Computed values

Within HSE06, the neutral point defect Mn_N in Mn6N (space group C2/m) (28-atom cell) is found to have a DOS within ~0.4 eV of E_F of 0.653 states/eV per atom.
B2 TiRu (space group Pm-3m) was studied in r2SCAN-L, where its DOS within ~0.4 eV of E_F equals 0.288 states/eV per atom.
Within r²SCAN, Ta3WC4 (space group C2/m) is found to have a DOS within ~0.4 eV of E_F of 0.336 states/eV per atom.
Within PBEsol, the neutral point defect V_Rh (10-fold site) in La3Rh9B2Ge (space group P-3m1) (30-atom cell) is found to have a DOS within ~0.4 eV of E_F of 0.516 states/eV per atom.
Within PBEsol+D3(BJ), the neutral point defect V_Ca in Ca2BiO4 (space group Fd-3m) (56-atom cell) is found to have a DOS within ~0.4 eV of E_F of 0.304 states/eV per atom.
Within PBEsol, Al substituting for Sn (next to 1 Ge and 3 Sn) in Sn3Ge7Si2 (space group P3m1) (1 in 9) (remark: doubtful) is found to have a DOS within ~0.4 eV of E_F of 0.135 states/eV per atom.
Within HSE06, ordered WCr2Ge0.5Si0.5 (space group P4/mmm) is found to have a DOS within ~0.4 eV of E_F of 0.374 states/eV per atom, a spin polarization near E_F of -19.44 % and a maximum local spin moment of 1.679 μ_B.
Within PBEsol, La3Al2Tl2Sn2 (space group Cm) is found to have a DOS within ~0.4 eV of E_F of 0.391 states/eV per atom and an enthalpy of mixing ΔH_mix from the C2/m end members La3Tl4Sn2 and La3Al4Sn2 of 37.38 meV/atom.
W substituting for Zr in Sr2ZrAlO6 (space group Fm-3m) (1 in 4) was studied in HSE06, where its DOS within ~0.4 eV of E_F equals 0.217 states/eV per atom.
Within TASK, VPt14Zn (space group P4/mmm) is found to have a DOS within ~0.4 eV of E_F of 1.014 states/eV per atom.
Within r2SCAN+SOC, the neutral point defect N_i in Ru2PtAl3 (space group Cmmm) (24-atom cell) is found to have a DOS within ~0.4 eV of E_F of 0.147 states/eV per atom.
Within r2SCAN+rVV10, Sc substituting for Zr (18-fold site) in Zr2Co12P7 (space group P-6) (1 in 4) is found to have a DOS within ~0.4 eV of E_F of 0.426 states/eV per atom, a spin polarization near E_F of 14.16 %, a net spin magnetization integrated over the cell of 14.37 μ_B and a maximum local spin moment of 1.273 μ_B.
Ca3LaTi4O12 (space group Pm) was studied in HSE06, where its DOS within ~0.4 eV of E_F equals 0.171 states/eV per atom.
MoCrAs2P2 (space group Cm) was studied in HSEsol, where its DOS within ~0.4 eV of E_F equals 0.145 states/eV per atom and its enthalpy of mixing ΔH_mix from the Cm end members MoCrAs4 and MoCrP4 equals 16.55 meV/atom.
The neutral point defect V_Pt (site 5 of 5) in Pt5Cu4 (space group P1) (36-atom cell) was studied in MS0, where its DOS within ~0.4 eV of E_F equals 0.839 states/eV per atom.
Ta2Ru5Co (space group P4/mmm) was studied in LDA, where its DOS within ~0.4 eV of E_F equals 1.158 states/eV per atom.
The point defect Bi_Sn in SnTiNb2S8 (space group C2) (1 in 4) was studied in r2SCAN+D3(BJ), where its DOS within ~0.4 eV of E_F equals 0.429 states/eV per atom.
Within HSE06, the neutral point defect V_Zr in ZrAuInSn (space group Pmmm) (32-atom cell) is found to have a DOS within ~0.4 eV of E_F of 0.335 states/eV per atom.
A neutral Si vacancy (site 2 of 4) in Si2CGe (space group Pmc21) (32-atom cell) was studied in PBEsol, where its DOS within ~0.4 eV of E_F equals 0.188 states/eV per atom.
Within MS-B86bl, HfTaMn2 (space group P4/mmm) is found to have a DOS within ~0.4 eV of E_F of 0.793 states/eV per atom, a spin polarization near E_F of -29.20 % and a maximum local spin moment of 0.306 μ_B.
BaAg2Sn2 (space group I4/mmm) was studied in r2SCAN+SOC, where its DOS within ~0.4 eV of E_F equals 0.373 states/eV per atom.
The point defect P_C (next to 3 Mo and 3 Ta) in Ta2Mo5C3N4 (space group P-6m2) (16.7% P) was studied in TASK, where its DOS within ~0.4 eV of E_F equals 0.404 states/eV per atom.
Within optB86b-vdW, the neutral point defect S_Te (next to 3 Hf) in HfSnS3Te (space group Cm) (24-atom cell) is found to have a DOS within ~0.4 eV of E_F of 0.099 states/eV per atom.
In4Fe3RuGa4 (space group Imm2) was studied in r²SCAN, where its DOS within ~0.4 eV of E_F equals 0.489 states/eV per atom, its spin polarization near E_F equals -33.95 % and its maximum local spin moment equals 2.193 μ_B.
Within BEEF-vdW, the point defect In_Si in ScPd5Si (space group P4/mmm) (1 in 4) is found to have a DOS within ~0.4 eV of E_F of 0.260 states/eV per atom.
The point defect Pb_Ru in Heusler NbRu2Al (1 in 16) was studied in vdW-DF3-opt1, where its DOS within ~0.4 eV of E_F equals 0.394 states/eV per atom.
The point defect Mo_Ru in B2 ruthenium aluminide (space group Pm-3m) (1 in 16) was studied in HSE12s, where its DOS within ~0.4 eV of E_F equals 0.383 states/eV per atom.
NbPd2Al3 (space group P4/mmm) was studied in HSE06, where its DOS within ~0.4 eV of E_F equals 0.269 states/eV per atom.
Ni3PdAu3In2 (space group Cm) was studied in r²SCAN, where its DOS within ~0.4 eV of E_F equals 0.619 states/eV per atom, its polycrystalline shear modulus in the Voigt-Reuss-Hill approximation equals 29.65 GPa, its VRH Young's modulus equals 83.67 GPa, its enthalpy of mixing ΔH_mix from the C2/m end members Pd4Au3In2 and Ni4Au3In2 equals 19.18 meV/atom, its Poisson's ratio ν_H in the Hill approximation equals 0.411 and its longitudinal wave speed c_L in a polycrystal equals 3.849 km s⁻¹.
Within r2SCAN+D3(BJ), LaSc3I4Br4 (space group Cm) is found to have a DOS within ~0.4 eV of E_F of 0.743 states/eV per atom.
Within PBEsol, the neutral point defect V_Sr in Sr2Pd3InGe4 (space group P-4m2) (30-atom cell) is found to have a DOS within ~0.4 eV of E_F of 0.464 states/eV per atom.
A neutral Sr vacancy in SrCrNiP2 (space group I-4m2) (25-atom cell) was studied in OFR2, where its DOS within ~0.4 eV of E_F equals 0.464 states/eV per atom, its spin polarization near E_F equals 2.87 %, its net spin magnetization integrated over the cell equals 6.964 μ_B and its maximum local spin moment equals 1.755 μ_B.